When TiGeO4 in Cmmm (using the SnGeO4 cell parameters) is calculated with r2SCAN meta-GGA, the calculated E_g is 1.35 eV. When In6P5As in C222 (-1.6% biaxial strain in the (001) plane) is calculated with GFN1-xTB (tight binding), the elastic strain energy is 3.197 meV per atom and the average in-plane stress (tensile positive) is -1.207 GPa. When GaAlO3 in R3c (-3% biaxial strain in the (0001) plane) is calculated with GLLB-SC, the effective mass of electrons is 0.39 m_e. When WGeSiO6 in P2 is calculated with rev-vdW-DF2, the volume is 16.9 Å³/atom. When PbWS2Se2 in P2/m (ε_[001] = -0.8%, uniaxial) is calculated with rev-vdW-DF2, the elastic strain energy is 0.289 meV per atom and the applied uniaxial stress (σ > 0 for tension) is -0.583 GPa. When LiAsSe2 in Cc is calculated with DFT (PBEsol), the ρ_calc is 4.811 g/cc, the mean NN distance is 2.470 Å, the lattice constant a is 12.23 Å, the b-axis length is 5.385 Å, the cell length c is 5.477 Å and the β (conventional cell) is 113.4 deg. When H2CdSnO4 in P2/m (using the H2CdGeO4 cell parameters) is calculated with DFT (PBEsol), the mean NN distance is 1.410 Å and the average distance from the Sn site to its 6 nearest neighbors is 2.031 Å. We ran DFT (PBE) on Ge3ZrHf2O9 in P4/mmm and found that its directionally averaged hole effective mass (harmonic mean) is 1.667 m_e. We ran MACE-MPA-0 (machine-learned potential) on ordered HgSe0.25Te0.75 in R3m (ε_biax = -1.5% in the (0001) plane) and found that its elastic strain energy is 3.680 meV per atom and its average in-plane stress (tensile positive) is -1.115 GPa. When ordered PbZr0.5Ti0.5O3 in P4mm ([100] axis strained by +2%, remaining dimensions unchanged) is calculated with MACE-MPA-0 (machine-learned potential), the elastic strain energy is 3.316 meV per atom and the applied uniaxial stress (σ > 0 for tension) is 3.638 GPa. When ordered PtSi0.25Ge0.75 in Pm (ε_biax = +1% in the (100) plane) is calculated with DFT (PBE), the near-Fermi-level density of states (DOS, window half-width ≈ 0.2 eV) is 0.256 states/eV per atom. When Fe3Co5 in Amm2 is calculated with MEAM (force field) (remark: without LO-TO splitting), the highest optical phonon frequency at Γ is 317 1/cm. We ran r2SCAN meta-GGA on Al3NP2 in P3m1 (+3% biaxial strain in the (0001) plane, other dimensions held) and found that its elastic strain energy is 21.83 meV per atom and its average in-plane stress (tensile positive) is 6.560 GPa. We ran DFT (PBEsol) on PbIn2ZrO6 (lead indium zirconium oxide) in R32 (1.5 GPa) and found that its calculated min. direct gap is 2.110 eV. We ran MS2 on delafossite ScAgO2 in R-3m and found that its directionally averaged hole effective mass (harmonic mean) is 0.645 m_e. When GeBi4Te7 in P-3m1 (ε_biax = +3% in the (0001) plane) is calculated with rev-vdW-DF2, the volume is 34.4 Å³/atom. We ran r2SCAN meta-GGA on PtAgCuAl intermetallic in Pmmm (ε_[010] = -0.5%, uniaxial) and found that its maximum first-shell Cu–neighbour separation r_max is 2.838 Å and its mean lateral strain ε_lat is 0.244 %. We ran HSE06 hybrid DFT on Li2VNbO6 (lithium vanadium niobium oxide) in R3 (using the Li2TaNbO6 cell parameters) and found that its calculated min. direct gap is 4.092 eV. When Ca3FeO4F in I4/mcm is calculated with PBE+U, the maximum spin magnetic moment on a single atom is 4.140 Bohr magnetons. We ran SevenNet-l3i5 (machine-learned potential) on RbCuMnS2 in I-4m2 (-1% biaxial strain in the (100) plane) and found that its elastic strain energy is 0.814 meV per atom and its average in-plane stress (tensile positive) is -0.598 GPa. We ran EAM (force field) on AlCu intermetallic in Pmmn (ε_biax = +1.2% in the (010) plane) (remark: doubtful: it relaxed to a cell whose proportions differ from the given one's by over 8%) and found that its lowest zone-center optical phonon frequency (negative if imaginary) is 94.93 1/cm. We ran DFT-LDA on La3Ni2B2N3 in I4/mmm (ε_biax = -2.4% in the (001) plane) and found that its near-Fermi-level density of states (DOS, window half-width ≈ 0.2 eV) is 0.457 states/eV per atom, its elastic strain energy is 14.51 meV per atom and its average in-plane stress (tensile positive) is -7.114 GPa. We ran PET-MAD-S 1.6 (machine-learned potential) on wurtzstannite Ag2ZnSnS4 and found that its bulk modulus K is 57 GPa. When WTiSi2 (tungsten titanium silicide) in Pmc21 is calculated with DFT (PBEsol), the near-Fermi-level density of states (DOS, window half-width ≈ 0.2 eV) is 0.696 states/eV per atom. We ran DFT (PBEsol) on TiVSi4 in Amm2 (+3.6% biaxial strain in the (001) plane, other dimensions held) and found that its mean NN distance is 2.537 Å, its minimum first-shell distance around Ti is 2.631 Å and its maximum first-shell Ti–neighbour separation r_max is 2.811 Å. When La3ScIn4 intermetallic in I4mm is calculated with DFT (PBEsol), the volume is 27.5 Å³/atom. When PbAl2ZrO6 (lead aluminum zirconium oxide) in I-42m is calculated with DFT (PBEsol), the directionally averaged hole effective mass (harmonic mean) is 0.731 m_e. When a freestanding sheet of ordered GeTe0.75S0.25 (+1.6% in-plane biaxial strain) is calculated with DFT (PBE), the VBM depth below vacuum is 4.54 eV. When ordered Sn0.5Si0.5C in P-4m2 (ε_biax = -0.5% in the (100) plane) is calculated with DFT (PBEsol), the static relative permittivity is 12.3. When CoNi3GeSi3 in Pm (ε_biax = -1% in the (001) plane) is calculated with DFT (PBEsol), the volume is 11.9 Å³/atom. When HfMo3N4 (hafnium molybdenum nitride) in P-3m1 (ε_biax = -4.5% in the (0001) plane) is calculated with r2SCAN meta-GGA, the volume is 9.8 Å³/atom. When PbSnSSe in R3m (ε_biax = +1.6% in the (0001) plane) is calculated with LAK (remark: doubtful: it relaxed to a cell whose proportions differ from the given one's by over 8%), the elastic strain energy is 2.823 meV per atom and the average in-plane stress (tensile positive) is 0.935 GPa.